Computed values

Compound	Space group	System	Method	Remark	Top optical phonon [cm⁻¹]
La3AlO	Pm-3m, no. 221	strained +2.25% in shear between [110] and [001]	PBEsol	without LO-TO splitting	373